Simulation summary

We ran DFT-HSE06 on Ca2SnGeSe4 in P2/m and found that its E_f is -1.2 eV/atom.
When orthorhombic ordered Cd0.2Hg0.8S0.2Te0.8 in Imm2 is calculated with SOGGA, the E_f is -0.2 eV/atom.
We ran AM05 on orthorhombic AlPtY2 in Amm2 (remark: doubtful: it includes the strain energy of another functional's geometry) and found that its E_f is -0.8 eV/atom.
We ran PET-OMat-S (machine-learned potential) on rhombohedral ordered Ga0.25Al0.75As0.75Sb0.25 in R3m and found that its E_f is -0.3 eV/atom.
We ran PET-OMAD-S (machine-learned potential) on rhombohedral Ga4NP3 in R3m and found that its E_f is -0.3 eV/atom.
When Hf3Fe2CoPt6 in C2/m is calculated with DFT-r2SCAN, the E_f is -0.8 eV/atom.
We ran DFT-HSE06 on tetragonal Al2FeIn in I4/mmm (remark: doubtful) and found that its E_f is 0.1 eV/atom.
When orthorhombic ordered LiBa0.5Sr0.5P in Imm2 is calculated with PET-OMAD-S (machine-learned potential), the E_f is -1.0 eV/atom.
We ran AM05 on tetragonal NiTa in P4/nmm and found that its E_f is -0.2 eV/atom.
We ran AM05 on tetragonal As2CaSi in I-42d (remark: doubtful: it includes the strain energy of another functional's geometry) and found that its E_f is -0.6 eV/atom.
When chalcopyrite Sb2SiZn is calculated with PET-OMAD-S (machine-learned potential), the E_f is 0.0 eV/atom.
When trigonal H6InNaRu in P312 is calculated with DFT-PBEsol, the E_f is -0.1 eV/atom.
We ran DFT-PBEsol on orthorhombic ordered TiAuIn0.5Ga1.5 in Fmmm and found that its E_f is -0.4 eV/atom.
We ran DFT-r2SCAN on monoclinic ordered Cs0.5Rb0.5InI3 in Cm and found that its E_f is -1.2 eV/atom.
When orthorhombic ordered KLi2As0.5Sb0.5 in Pmm2 is calculated with PBEsol+D3, the E_f is -0.6 eV/atom.
When monoclinic AlAs2Ga2Sb in Cm is calculated with DFT-HSE06 (remark: doubtful: it includes the strain energy of another functional's geometry), the E_f is -0.4 eV/atom.
We ran r2SCAN+SOC on tetragonal MoNbSi4 in P4/mmm and found that its E_f is -0.4 eV/atom.
When TaAlAg4 in F-43m is calculated with MACE-MPA-0 (machine-learned potential), the E_f is 0.5 eV/atom.
When rhombohedral AuBrCs2 in R3m is calculated with PET-MAD-S 1.6 (machine-learned potential), the E_f is -1.2 eV/atom.
When tetragonal Hf2LuNbO8 in I-4 is calculated with r2SCAN+rVV10, the E_f is -3.6 eV/atom.
When tetragonal lithium tetrachlorogallate in I-4 is calculated with MACE-MPA-0 (machine-learned potential), the E_f is -1.5 eV/atom.
When Ti4CuZn in P4/mmm is calculated with DFT (LDA) (remark: doubtful: it includes the strain energy of another functional's geometry), the E_f is -0.1 eV/atom.
We ran r2SCAN+rVV10 on trigonal ordered MoSSe0.5Te0.5 in P3m1 and found that its E_f is -0.5 eV/atom.
We ran DFT-r2SCAN on tetragonal Al3Ga2InP6 in P-4m2 and found that its E_f is -0.6 eV/atom.